Within PBEsol ΔSCF on r2SCAN geometries, a sodium dopant on a cadmium site next to a tellurium vacancy in CdTe (charge +1, atom: Cd with 3 Te at 2.76 Å, 3.6 Å from the defect) (remark: such values missed their lab check, which had only other elements) is found to have a ΔE$_B$(Cd 3d) relative to the perfect crystal of 0.71 eV.